{"compound": "I in place of one Rh atom 0.2 Å below the Al/Rh-terminated RhAl(110) surface", "system": "I relaxes off the site", "method": "r2SCAN+rVV10 on rescaled rev-vdW-DF2 geometries", "remark": "the same calculation in rev-vdW-DF2 missed its lab check on pure metals", "I_Rh defect formation energy with chemical potentials fixed by gas-phase HI minus ½ H₂ for I and the elemental solid for Rh [eV]": -0.25, "E_seg (vs. equivalent site 4.3 Å deep, negative when this site is preferred) [eV]": -7.94}
{"compound": "NH₃ on hydroxylated m-HfO₂(1̄11) (2.3 terminal OH, 2.3 bridging OH, 2.3 H₂O per nm²)", "system": "intact molecule, surface coverage 0.76 nm^-2", "method": "r2SCAN+rVV10", "net Bader charge of the adsorbate [e]": 0.08, "ΔE_vac on adsorption [eV]": -0.46}
{"compound": "orthorhombic TaFeP", "space_group": "#62", "system": "after r2SCAN structural relaxation, unit cell with b < a < c", "method": "HSE06", "ρ₀λ product along a (constant mean free path approximation) [×10⁻¹⁶ Ω m²]": 52.7, "ρ₀λ product along b (constant mean free path approximation) [×10⁻¹⁶ Ω m²]": 29.9, "(ρ₀λ)_c, constant mean free path [×10⁻¹⁶ Ω m²]": 37.3, "ρλ product (constant mean free path, from the direction-averaged conductivity) [×10⁻¹⁶ Ω m²]": 37.9}
{"compound": "hydrogen-passivated Si₀.₅Ge₀.₅(100)-2×1 surface with a single H bonded to every dimer atom", "system": "etch step (*Si)2SiH2 + H(g) → (*Si)SiH3 + *Si• (H• breaking the Si-Si back bond; once the site has reacted with 1 H2), at a site with one Si that starts bonded to H at 1.49, H at 1.49, Si at 2.35 and Si at 2.35 Å, whose 2.35 Å bond breaks, 1.22 nm² cell", "method": "r2SCAN+rVV10", "remark": "one random arrangement of the alloy", "ΔZPE of reaction, from isolated reactants to product [eV]": 0.19}
{"compound": "bare Mo(110) slab", "system": "MoOF4 adsorbed on a full inhibitor layer of (dimethylamino)trimethylsilane (bound by SiMe3(NMe2) → SiC5H14N* + ½ H2; 2.0 per nm²), supercell area 1.54 nm², p_gas = 10 Pa", "method": "transition-state theory on rev-vdW-DF2//r2SCAN+rVV10", "remark": "not checked against measurements; the inhibitors move aside, over an unknown barrier; with estimated vibrations", "log10 of the equilibrium fractional coverage by the intact molecule at 400 °C, ignoring reactions": 0.0}
{"compound": "bare W(110) slab", "system": "tricarbonyl(trimethylenemethane)ruthenium adsorbed on a full inhibitor layer of trimethoxy(propyl)silane (bound by Si(nPr)(OMe)3 → SiC5H13O2* + CH2O* + ½ H2; 2.0 per nm²), 1.48 nm² supercell", "method": "r2SCAN+rVV10", "remark": "not checked against measurements", "adsorption energy of the intact molecule, negative when bound [eV]": -0.68}
{"compound": "gas-phase reaction Al(CH3CH(CH2)CH3)3 → Al(CH3CH(CH2)CH3)2 + CH3CH(CH2)CH3", "method": "ωB97M(2)//PBE0-D3(BJ)", "remark": "not checked against measurements", "heat of reaction, ΔH, at 298 K [kJ/mol]": 337.7}
{"compound": "diamond cubic elemental silicon", "system": "substitutional O dopant, orthorhombic C_2v center, charge q = +1", "method": "RPBE at r2SCAN's lattice", "O–Si separation averaged over 2 neighbours of the defect's oxygen atom (64-site supercell, single-k-point sampling) [angstrom]": 1.739}
{"compound": "gaseous GeI", "system": "name: iodogermylidyne radical", "method": "r2SCAN-D4//ωB97X-D3(BJ)", "remark": "not checked against measurements; probably a little low, as the bonds to iodine come out too short", "E(neutral) − E(anion) with both at the neutral equilibrium geometry [eV]": 1.41, "first VDE of the corresponding monoanion [eV]": 1.67}
{"compound": "tmeda adsorbed on Co/Si-terminated CoSi(100)", "system": "tmeda: tetramethylethylenediamine", "method": "detailed balance with unit sticking on optB88-vdW//rev-vdW-DF2", "remark": "the same calculation in rev-vdW-DF2 missed its lab check on binding energies", "lg(k_des/s⁻¹) at T = 200 °C": -1.5, "lg(k_des/s⁻¹) at T = 300 °C": 2.1, "lg(k_des/s⁻¹) at T = 400 °C": 4.7}
{"compound": "S atom elimination from MoSF upon gas-phase electron capture to leave the MoF⁻ anion", "method": "B2GP-PLYP-D3(BJ)//ωB97X-D3(BJ)", "remark": "not checked against measurements; a ground state's spin is unsure", "thermodynamic threshold energy at 0 K [eV]": 3.87}
{"compound": "OH-terminated SiO₂(101) (α-cristobalite, single silanols, 4.9 OH nm⁻²)", "system": "etch step (*O)2SiF2 + H2S(g) → (*O)SiF2(SH) + *OH (H2S breaking the Si-O back bond; once the site has reacted with 1 HF), 1.63 nm² surface cell", "method": "r2SCAN+rVV10", "remark": "charges from the smooth valence density", "transition-state Bader charge summed over all atoms of the incoming gas [e]": 0.05, "q_Bader summed over the atoms from the gas (adsorbed product state) [e]": 0.01}
{"compound": "orthorhombic SrAuIn", "space_group": "#62", "system": "after r2SCAN structural relaxation, unit cell with b < a < c", "method": "r2SCAN", "ρ₀λ product along a (constant mean free path approximation) [×10⁻¹⁶ Ω m²]": 35.7, "ρ₀λ product along b (constant mean free path approximation) [×10⁻¹⁶ Ω m²]": 22.7, "(ρ₀λ)_c, constant mean free path [×10⁻¹⁶ Ω m²]": 23.4, "ρλ product (constant mean free path, from the direction-averaged conductivity) [×10⁻¹⁶ Ω m²]": 26.2}
{"compound": "atomic Ir overlayer on Si-terminated IrSi(011), with axes b < a < c", "system": "surface cell area 1.57 nm²", "method": "rev-vdW-DF2", "remark": "not checked against measurements; the surface itself rearranges; lies above a mixture of thinner and denser layers in rev-vdW-DF2; may be far too high, as forms that rebuild the surface were set aside", "E_form per adsorbate (mean, 10.2 nm⁻², μ_Ir = bulk Ir) [eV]": 0.78, "E_form per adsorbate (mean, 12.7 nm⁻², μ_Ir = bulk Ir) [eV]": 0.69}
{"compound": "wurtzite GaN containing 20.8 at.% scandium relative to total cations", "system": "zero stress, one Ga₃₈Sc₁₀N₄₈ SQS supercell, coherent switching path through the planar layered-hexagonal structure", "method": "r2SCAN", "remark": "not checked against measurements", "activation barrier for ferroelectric switching [meV per formula unit]": 313.9, "energy difference between the reversed and initial states at fixed dopant positions [meV per formula unit]": 0.7}
{"compound": "bare (100) face of TiN", "system": "Si atom (bonded to 3 H and N, and to N of the surface) of intact adsorbed SiH3(NiPr2), coverage 0.86 × 10¹⁴ cm⁻²", "method": "r2SCAN ΔSCF on r2SCAN+rVV10 geometries", "remark": "not checked against measurements", "Si 2p3/2 core-level shift with respect to gaseous SiH₃(NiPr₂) (its Si bound to 3 H and N) after addition of the adsorbate-free surface work function [eV]": -2.03, "initial-state part of the Si 2p3/2 shift (relative to Si bonded to 3 H and N in gaseous SiH3(NiPr2), after adding the adsorbate-free surface's work function) [eV]": 0.54, "final-state (screening) part of the Si 2p3/2 shift (relative to Si bonded to 3 H and N in gaseous SiH3(NiPr2), after adding the adsorbate-free surface's work function) [eV]": -2.57}
{"compound": "reaction Ir(C2H4)2(acac)* → Ir(CH3C(O)CC(CH3)O)(C2H4)2* + H* on Ir(111)", "system": "acac: acetylacetonate", "method": "rev-vdW-DF2", "remark": "this method missed its lab check; it probably has a faster way to split", "activation barrier relative to the adsorbed reactant [eV]": 0.67, "saddle-point energy with respect to the gaseous reactant [eV]": -1.81}
{"compound": "one Mg interstitial in carbon-doped oxide (SiCOH) with one in four bridges being CH₂", "system": "charge +2, Fermi level at the gap centre, ⟨lowest-energy site⟩ averaged over the simulation cells", "method": "PBEsol on r2SCAN geometries", "remark": "not checked against measurements; the glass is a bond-switching model", "incorporation energy with respect to bulk Mg [eV]": 1.17, "solution energy with a gas-phase Mg atom as reference [eV]": -0.54}
{"compound": "[NbO(OH)₄(H₂O)]⁻ anion in water", "system": "dist. oct., spin mult. 1", "method": "B3LYP-D4/C-PCM with no outer waters", "max. harmonic vib. freq. [cm-1]": 3842}
{"compound": "AbBcA BaCcB-stacked α-In₂Se₃ bilayer with the fourfold-coordinated sides facing outward", "system": "under a normal load of 1 GPa, stacking sequence read from the bottom, uppercase = anion", "method": "HSE06 on r2SCAN+rVV10 geometries", "remark": "not checked against measurements; a layer's own planes slip at some shifts, so it may keep its form only by symmetry", "electrostatic potential offset Δφ of the upper layer relative to the lower (averaged over atomic positions) [mV]": 19.7}
{"compound": "the reactant complex of the gas-phase oxidative addition Rh(EtCp) + NH3 → RhH(EtCp)(NH2)", "system": "triplet", "method": "PBE0-D3(BJ)//ωB97X-D3(BJ)", "remark": "not checked against measurements", "relative enthalpy at 298 K (vs. separated reactants) [kJ/mol]": -105.5}
{"compound": "electron-attachment-induced cleavage of vapor-phase SiHI into neutral SiI and the atomic hydrogen anion", "method": "r2SCAN-D4//ωB97X-D3(BJ)", "remark": "not checked against measurements", "thermodynamic threshold energy at 0 K [eV]": 2.23}
{"compound": "TiBr₄ adsorbed on the clean Rh(111) surface", "system": "intact molecule, surface coverage 1.01 nm^-2", "method": "r2SCAN+rVV10", "remark": "this method missed its lab check; partly dissociated, with a bond stretched by over 18%", "adsorption energy (negative if bound) [eV]": -3.88}
{"compound": "one Cl atom on free-standing graphene with a six-atom hole (one ring) whose 6 rim atoms each carry one H", "system": "transition-state structure for through-plane transport", "method": "r2SCAN+rVV10", "absolute height relative to the sheet midplane [angstrom]": 0.00, "Bader effective charge of Cl [e]": -0.66, "magnetic moment in the PAW sphere of Cl [μB]": 0.00, "distance d(Cl–H) from the guest Cl to the sheet's closest H [angstrom]": 1.99, "maximal single-atom displacement in the host sheet [angstrom]": 1.03, "energy cost of deforming the sheet [eV]": 0.52}